First-principles data

compound  symmetry  system  functional  remark  thermopower at 600 K for a doping level of 1e+18 cm⁻³ [uV/K]  thermopower at 600 K for a doping level of 1e+19 cm⁻³ [uV/K]  thermopower at 600 K for a doping level of 1e+20 cm⁻³ [uV/K]  thermopower at 600 K for a doping level of 1e+21 cm⁻³ [uV/K]
tetragonal Ca5Ge3  I4/mcm  negative charge carriers (e⁻)  r²SCAN+SOC  The undoped crystal's own electrons and holes change the coefficient by 10 μV/K or more up to 10²⁰ per cm³ at 300 K, up to 10²⁰ at 600 K and up to 10²⁰ at 900 K, and the second set's often at heavier doping and lower temperature too. Those values hang on the overlap, and on giving electrons and holes the same relaxation time. r2SCAN can close a real gap. HSE06 gives these bands no gap  -32  -32  -39  -49
tetragonal IrTaO4  I41md  negative charge carriers (e⁻)  r²SCAN+SOC  The undoped crystal's own electrons and holes change the coefficient by 10 μV/K or more up to 10¹⁸ per cm³ at 900 K, and the second set's often at heavier doping and lower temperature too. Those values hang on the gap, and on giving electrons and holes the same relaxation time. r2SCAN usually makes a gap too narrow. HSE06 gives these bands a gap of 2.34 eV  -717  -519  -323  -152
rhombohedral SnP3 (tin triphosphide)  R-3m  negative charge carriers (e⁻)  HSE06+SOC  -  5  5  5  7
cubic Ge3Sb4O12  I-43d  negative charge carriers (e⁻)  r²SCAN+SOC  -  -746  -548  -350  -151
triclinic Pd(AsF6)2  P-1  negative charge carriers (e⁻)  r²SCAN+SOC  The undoped crystal's own electrons and holes change the coefficient by 10 μV/K or more up to 10¹⁸ per cm³ at 600 K and up to 10¹⁹ at 900 K, and the second set's often at heavier doping and lower temperature too. Those values hang on the gap, and on giving electrons and holes the same relaxation time. r2SCAN usually makes a gap too narrow. HSE06 gives these bands a gap of 2.97 eV; The electrons are so heavy that they may hop rather than move in bands, which the calculation assumes  -770  -593  -395  -191
tetragonal CaPdF4  I4/mcm  hole transport  HSE06+SOC  The holes are so heavy that they may hop rather than move in bands, which the calculation assumes  853  654  456  256
monoclinic Ga2S3  Cc  holes  r²SCAN+SOC  -  705  507  311  130
orthorhombic Bi2SeS2  Immm  negative charge carriers (e⁻)  HSE06+SOC  -  -325  -300  -145  -52
trigonal YAgS2  P3m1  negative charge carriers (e⁻)  HSE06+SOC  -  -722  -524  -328  -151
2H-tungsten disulfide  P63/mmc  hole transport  HSE06+SOC  -  524  327  152  61
monoclinic Li5NbO5  C2/m  negative charge carriers (e⁻)  r²SCAN+SOC  -  -735  -537  -341  -162
monoclinic KBiP2S6  P21  hole transport  HSE06+SOC  -  709  511  315  130
hexagonal YNbN2  P63/mmc  negative charge carriers (e⁻)  r²SCAN+SOC  The undoped crystal's own electrons and holes change the coefficient by 10 μV/K or more up to 10¹⁹ per cm³ at 300 K, up to 10¹⁹ at 600 K and up to 10²⁰ at 900 K, and the second set's often at heavier doping and lower temperature too. Those values, of which some even have their sign reversed, hang on the gap, and on giving electrons and holes the same relaxation time. r2SCAN usually makes a gap too narrow. HSE06 gives these bands a gap of 0.35 eV  12  -77  -174  -72
orthorhombic Cs2HgSe2  Pbam  negative charge carriers (e⁻)  HSE06+SOC  -  -514  -320  -155  -75
rutile (titanium dioxide)  -  hole transport  r²SCAN+SOC  -  682  484  287  110
cubic MgTiRhAl  F-43m  hole transport  HSE06+SOC  -  832  635  437  243